Calculated properties

compound  space group  system  method  remark  largest shift of a host atom [Å]
Cl6GeKV  P312, no. 149  neutral point defect K_i, 27-atom cell  DFT (r2SCAN)  -  0.252
BaO6OsTe  P312, no. 149  neutral point defect O_i, 27-atom cell  DFT (r2SCAN)  -  0.995
AlAs4In4Sb  I-4m2, no. 119  neutral point defect As_i, 30-atom cell  DFT (r2SCAN)  -  0.519
La3MnGaSe7  P63  neutral Se vacancy (site 2 of 3), 24-atom cell  DFT (PBEsol)  not the ground state  0.558
Na16Ba6N  Im-3m  neutral Ba interstitial, 46-atom cell  DFT (r2SCAN)  doubtful: a label or description may not fit the structure that was computed  3.746
K2O6RuTi  Fm-3m, no. 225  neutral point defect B_i, 40-atom cell  DFT (r2SCAN)  -  0.698
PPt3Y  I4mm, no. 107  neutral point defect V_Pt (12-fold site), 25-atom cell  DFT (r2SCAN)  -  0.137
Ge2Ni7PdSi6  Pm, no. 6  neutral point defect Ge_i, 32-atom cell  DFT (r2SCAN)  -  2.144
C3Ta3W  R3m, no. 160  neutral point defect W_i, 28-atom cell  DFT (r2SCAN)  -  0.282
Ag3Al6Ga2  R-3m, no. 166  neutral point defect N_i, 44-atom cell  DFT (r2SCAN)  -  0.125
Rb2CrF5  P4/mmm  neutral F interstitial, 32-atom cell  DFT (r2SCAN)  -  0.406
Na2MnSnO4  P2/m  neutral H interstitial, 32-atom cell  DFT (PBEsol)  -  0.232